Calculated properties

At the optB88-vdW//rev-vdW-DF2 level, the reaction CH3C(C)CHC(CH2)CH2* → CH3C(C)CC(CH2)CH2* + H* on Ru(10-15) (remark: not checked against measurements) shows a ΔE of reaction with adsorbates at infinite separation of 0.18 eV.
At the RPBE//rev-vdW-DF2 level, the reaction CH2CH(CH)O* + O* → CH2CH(C)O* + OH* on Mo(321) (remark: not checked against measurements) shows a ΔE of reaction with adsorbates at infinite separation of -0.28 eV.